Q: What does HSEsol give for the (110) surface plane of Sc4TiIr5 (P4/mmm, No. 123) (6.5 Å thick layer)?
A: The work function is 4.36 eV.

Q: What does HSE06 give for the (10-10) surface plane of Zr3Mn3Ge2Si (P-62m, No. 189) (17.0 Å thick layer) (remark: doubtful)?
A: The work function is 3.51 eV.

Task: estimate the GGA-PBEsol result for the (010) surface plane of Cu5Sb (C2/m, No. 12) (3.7 Å thick layer).
Answer: work function 4.32 eV

Q: What does r²SCAN+D3(BJ) give for the (100) surface plane of Zr2Te (C2/m, No. 12) (15.2 Å thick layer)?
A: The work function is 4.03 eV.

Q: What does GGA-PBEsol give for the (110) surface plane of CV2 (Pbcn, No. 60) (10.6 Å thick layer)?
A: The work function is 3.19 eV.

Q: What does LDA give for a (100)-oriented slab of SrAg5In (around 7 Å in thickness)?
A: The work function is 4.32 eV.

Q: What does BEEF-vdW give for a (110)-oriented slab of LaCu2 (roughly 13 Å in thickness, outermost Cu sites occupied by Ge)?
A: The work function is 3.78 eV.

Task: estimate the LDA result for the (11-20) surface of TaCoNiSi3 (R3m) (9.6 Å film).
Answer: work function 4.78 eV

Q: What does rev-vdW-DF2 give for the (0001) surface plane of TiTa6Nb2 (P-3m1, No. 164) (17.0 Å thick layer)?
A: The work function is 4.10 eV.

Q: What does GGA-PBEsol give for the (100) surface plane of Ga8Al3 (C2/m, No. 12) (8.5 Å thick layer) (remark: doubtful: the cells may differ in a second way, such as a distortion that only some of them made, so their differences needn't come from the stated change)?
A: The work function is 4.34 eV.

Task: estimate the r²SCAN result for the (11-20) surface plane of Zr4Sb2AsP (P-3m1, No. 164) (3.8 Å thick layer).
Answer: work function 4.63 eV

Q: What does HSE06 give for the (110) surface plane of AgZn4 (I4/m, No. 87) (4.3 Å thick layer)?
A: The work function is 4.11 eV.

Task: estimate the SOGGA result for the v_Sn⁰ defect (site 2 of 2) in a sheet of NbSn3S8 (simulation box of 36 atoms).
Answer: work function 6.26 eV

Task: estimate the GGA-PBEsol result for the (001) surface of Ag2Te3 (Immm) (5.0 Å film).
Answer: work function 5.17 eV

Task: estimate the WC result for the (101) surface plane of YB2C2 (I4/mcm, No. 140) (10.6 Å thick layer).
Answer: work function 3.10 eV

Q: What does r²SCAN give for the (010) surface of MoPd2Ge3 (Pmc21) (9.3 Å film)?
A: The work function is 4.27 eV.

Task: estimate the HSE06+D3(BJ) result for an isolated sheet of PtV2Se6 (C2/m, No. 12) (2L).
Answer: work function 5.51 eV

Q: What does HSE06 give for the (111) surface of SrTl3 (Pm-3m) (11.3 Å film) (remark: doubtful: the cells may differ in a second way, such as a distortion that only some of them made, so their differences needn't come from the stated change)?
A: The work function is 3.31 eV.

Task: estimate the HSE06 result for the (001) surface plane of Mg4In5Ga (P-1, No. 2) (13.5 Å thick layer).
Answer: work function 3.85 eV

Q: What does r²SCAN give for the (100) surface plane of PbO2 (Pnma, No. 62) (16.3 Å thick layer)?
A: The work function is 7.12 eV.

Task: estimate the HSE06 result for the (10-11) surface plane of hexagonal TaB2 (8.3 Å thick layer).
Answer: work function 4.31 eV
As measured, TaB2 (P6/mmm) has a work function of 4.09 eV (298 K).

Q: What does GGA-PBEsol give for the (11-20) surface of Pt2NiCuAl6 (P3m1) (4.1 Å film)?
A: The work function is 4.69 eV.

Task: estimate the r²SCAN result for the (110) surface plane of CrCo2Ge (Fm-3m, No. 225) (4.0 Å thick layer) (remark: doubtful).
Answer: work function 4.41 eV

Q: What does GGA-PBEsol give for the (110) surface plane of LaScZn2 (P4/mmm, No. 123) (7.3 Å thick layer)?
A: The work function is 3.40 eV.

Task: estimate the r²SCAN result for the (10-10) surface of ZrCrGe (P-62m) (5.8 Å film).
Answer: work function 3.69 eV

Task: estimate the HSE06 result for the (010) surface of Y6AsSe5 (C2/m) (12.1 Å film).
Answer: work function 2.63 eV

Q: What does HSE06 give for the (110) surface of Ti3WRu2 (P4/mmm) (6.5 Å film)?
A: The work function is 4.64 eV.

Q: What does r²SCAN give for the (11-20) surface plane of hexagonal C40 TiSi2 (6.2 Å thick layer)?
A: The work function is 4.10 eV.
In experiments on TiSi2 (Fddd), the work function is 3.95 eV.

Q: What does HSE06 give for the (11-20) surface of CaScPt2Ga2 (P-3m1) (8.7 Å film)?
A: The work function is 3.79 eV.

Task: estimate the HSE12s+SOC result for the (11-20) surface plane of HfWN (P3m1, No. 156) (6.2 Å thick layer).
Answer: work function 3.22 eV

Q: What does HSE03 give for the (11-20) surface plane of Co2PtTe6 (P-31m, No. 162) (13.4 Å thick layer)?
A: The work function is 5.32 eV.

Q: What does HSE06 give for the (100) surface of Pt4Cu5Al (P-1) (8.4 Å film)?
A: The work function is 4.76 eV.